DFT results

Formula  Symmetry  System  Method  Remark  Result
(10$\bar{1}$1)-oriented rhombohedral intermetallic MgRh$_{2}$Bi$_{4}$ surface  R$\bar{3}$m  film 11.6 angstroms in thickness  GGA-PBEsol  -  specific surface energy 0.8 J/m2
(0001)-oriented rhombohedral intermetallic Fe$_{4}$Ni surface  R$\bar{3}$m  film 10.0 angstroms in thickness  r²SCAN  -  DOS near E$_{F}$ (about ±0.2 eV) 1.136 states/eV per atom; spin polarization near E$_{F}$ -74.31 %; highest spin moment of any atom 3.017 μ_B
Rh3Ga  Pmmn  (100) surface, 8.7 Å film  r2SCAN+SOC  doubtful: it includes the strain energy of another functional's geometry  specific surface energy 1.7 J/m2
(101)-oriented tetragonal intermetallic MgZr$_{2}$Ir$_{3}$ surface  P4/mmm  film 12.4 angstroms in thickness  HSE  doubtful: it includes the strain energy of another functional's geometry  specific surface energy 2.4 J/m2
hexagonal intermetallic TaZn$_{2}$  P6$_{3}$/mmc  Hg incorporated on the Zn sublattice (6-fold site), on 1 of 24 sublattice sites  HSE12  -  DOS near E$_{F}$ (about ±0.4 eV) 0.355 states/eV per atom
cubic Ba$_{4}$Sr$_{4}$Cu$_{3}$AgSb$_{4}$  P$\bar{4}$3m  -  r²SCAN  -  average electron effective mass 0.18 m₀
W2MoAl3N6  P3m1  neutral W vacancy (site 1 of 2), 48-atom cell  r²SCAN  -  mean outward displacement of first-shell atoms from the defect site 0.088 Å
hexagonal RuB (ruthenium monoboride)  P6$_{3}$/mmc  (10$\bar{1}$0)-oriented surface, film 9.8 angstroms in thickness  HSE12s  -  computed band gap 0.0 eV
monoclinic VSn$_{2}$TaSe$_{8}$ (vanadium tin tantalum selenide)  P2/m  -  PET-OMat-S (machine-learned potential)  doubtful: it includes the strain energy of another functional's geometry  heat of formation -0.5 eV atom⁻¹
monoclinic HgGa$_{2}$Se$_{2}$ (mercury gallium selenide)  C2/m  -  TM  doubtful  average electron effective mass 0.26 m₀
ZnTaNbN4  Imma  -  GGA-PBEsol  -  Hill shear modulus 116.8 GPa; VRH Young's modulus 297.1 GPa; maximum phonon frequency at Γ (simulation cell) 732.5 cm-1; Voigt-Reuss-Hill Poisson ratio ν$_{VRH}$ 0.272; longitudinal acoustic velocity (polycrystalline average) 6.834 km/s; polycrystalline shear wave velocity 3.822 km/s
MgZrN$_{2}$ (magnesium zirconium nitride)  -  film with its surfaces parallel to the (001) planes, ~11 Å thick ({11-20} of the parent hexagonal lattice)  r²SCAN  -  conduction band minimum below the vacuum level 1.8 eV
HfAg8  I4/mmm  -  GGA-PBEsol  -  mean atomic volume 17 Å^3/atom
Mo2SSe2Te  P3m1  Cl substituting for Se (site 1 of 2), 25% Cl  HSE  -  computed energy separation between the highest filled and lowest empty states 0.000 eV; total spin magnetic moment of the cell 1 μ_B; highest spin moment of any atom 0.869 μ_B
orthorhombic intermetallic Ta$_{3}$Cu$_{2}$AuZn$_{6}$  Cmmm  -  BEEF-vdW  -  computed band gap 0.0 eV
scheelite-type CsTcO4  I41/a  (001) surface, 13.9 Å film  HSE  -  specific surface energy 0.1 J/m2